We ran PBEsol+D3(BJ) on SnGe₂As₃ in Cm, #8 and found that its computed energy gap is 0.17 eV.